{"formula": "an intermediate of the gas-phase ligand exchange Co(Me-amd)2 + BH3 → CoH(Me-amd) + BH2N(C(CH3)(NCH3))(CH3)", "case": "quartet, with both the old and the new bonds; Me-amd: N,N'-dimethylacetamidinate", "xc": "PW6B95-D3(BJ)//ωB97X-D3(BJ)", "remark": "not checked against measurements", "ΔH(298 K) relative to separated reactants [kJ/mol]": -234.1}
{"formula": "reactant complex for gas-phase abstraction from TaF₅ by GeH₃ to give TaF₄ and GeH₃F", "case": "doublet", "xc": "PBE0-D3(BJ)//ωB97X-D3(BJ)", "remark": "not checked against measurements; strong spin-orbit coupling is left out", "ΔH(298 K) relative to separated reactants [kJ/mol]": -20.6}
{"formula": "the product complex of the gas-phase abstraction TaH3Cp2 + Br → TaH2Cp2 + HBr", "case": "doublet", "xc": "PBE0-D3(BJ)//ωB97X-D3(BJ)", "remark": "not checked against measurements; strong spin-orbit coupling is left out", "ΔH(298 K) relative to separated reactants [kJ/mol]": -144.8}
{"formula": "pre-reaction complex of the gas-phase ligand exchange Sn(CH₃)₄ + AlCl₃ → Sn(CH₃)₃Cl + Al(CH₃)Cl₂", "case": "singlet", "xc": "PW6B95-D3(BJ)//ωB97X-D3(BJ)", "remark": "not checked against measurements", "ΔH(298 K) relative to separated reactants [kJ/mol]": -48.1}
{"formula": "intermediate in the gas-phase ligand-exchange reaction WO(CH₃)₂F₂ + Al(CH₃)₃ → WO(CH₃)₃F + Al(CH₃)₂F", "case": "singlet, with both the old and the new bonds", "xc": "r2SCAN-D4//ωB97X-D3(BJ) (ωB97X-V for some structures)", "remark": "not checked against measurements", "ΔH(298 K) relative to separated reactants [kJ/mol]": -92.9}
{"formula": "the product complex of the gas-phase ligand exchange WOF4 + Ga(CH3)3 → WO(CH3)F3 + Ga(CH3)2F", "case": "singlet", "xc": "ωB97M-V//ωB97X-D3(BJ) (ωB97X-V for some structures)", "remark": "not checked against measurements", "ΔH(298 K) relative to separated reactants [kJ/mol]": -99.2}
{"formula": "the reactant complex of the gas-phase ligand exchange Sn(N(CH3)2)4 + BH3 → SnH(N(CH3)2)3 + BH2N(CH3)2", "case": "singlet", "xc": "ωB97M-V//ωB97X-D3(BJ)", "remark": "not checked against measurements", "ΔH(298 K) relative to separated reactants [kJ/mol]": -167.1}
{"formula": "product complex of the gas-phase protolysis TaCp(CO)4 + HCOOH → Ta(HCOO)(CO)4 + CpH", "case": "singlet", "xc": "ωB97M-V//ωB97X-D3(BJ)", "remark": "not checked against measurements", "ΔH(298 K) relative to separated reactants [kJ/mol]": 75.8}